Task: estimate the PET-MAD-S 1.6 (machine-learned potential) result for V(Si)× (site 1 of 3) in ordered Si₀.₅Ge₀.₁Sn₀.₄ (I4̄m2, no. 119) (vs. pure elements, 30 atoms/cell).
Answer: formation enthalpy 1.61 eV

Q: What does DFT (PBEsol) give for V(Sn)× (site 1 of 2) in Ag₁₂InSn₃ (P4/mmm, no. 123) (vs. pure elements, 32 atoms/cell) (remark: doubtful)?
A: The formation enthalpy is 0.96 eV.

Task: estimate the DFT (PBEsol) result for C(N)× in CNSc₄ (P2/m, no. 10) (vs. pure elements, 24 atoms/cell).
Answer: formation enthalpy 2.72 eV

Task: estimate the DFT (r2SCAN) result for Caᵢ× in CaCuSn (Pnma, no. 62) (vs. pure elements, 24 atoms/cell).
Answer: formation enthalpy 2.57 eV

Task: estimate the DFT (PBEsol) result for V(Pd)× in Pd₂Te₃ (R3̄m, no. 166) (35-atom supercell, Te-rich conditions).
Answer: formation enthalpy 0.04 eV

Task: estimate the DFT (r2SCAN) result for V(Sb)× (site 3 of 3) in Ba₂PdRh₃Sb₄ (P4̄m2, no. 115) (vs. pure elements, 30 atoms/cell).
Answer: formation enthalpy 2.47 eV

Q: What does r²SCAN+SOC give for Sn(Sr)× in Cu₂Sb₂SnSr (P3̄m1, no. 164) (vs. pure elements, 24 atoms/cell) (remark: doubtful: it includes the strain energy of another functional's geometry)?
A: The formation enthalpy is 3.14 eV.

Q: What does SevenNet-l3i5+D3(BJ) (machine-learned potential) give for V(As)× (site 4 of 4) in As₂OS₂ (P1, no. 1) (vs. pure elements, 30 atoms/cell)?
A: The formation enthalpy is 1.05 eV.